DFT results

HSE06 ΔSCF on r²SCAN geometries gives the H–La complex (H_i–La_Hf) in monoclinic HfO2 (P21/c) (charge -2, atom: Hf with 7 O at 1.98 to 2.33 Å and 1 H at 2.10 Å, 2.1 Å from the defect) (remark: such values missed their lab check, which had only other elements; the frozen core may make Hf's shifts 10 to 20% too large) a core-level Hf 4f binding-energy shift (relative to the perfect crystal) of -0.70 eV.